Simulation summary

According to r2SCAN, Br_O (3-fold site) in ferroelectric orthorhombic HfO2 (1 in 16) has a total magnetization of the cell of 1 μ_B and a largest on-site spin moment of 0.190 μ_B.
According to PBEsol, As_Ge (site 2 of 6) in trigonal PbSi5Ge6 (P3m1) (1 in 18) has a ΔE_sub of -0.02 eV.
According to HSE06, the (100) orthorhombic Sr2Au2Sb surface (Immm) (11.4 Å film) has a calculated E_g of 0.00 eV.
According to HISS, the (100) tetragonal W8Cr surface (I4/mmm) (9.4 Å film) has a work function of 4.24 eV.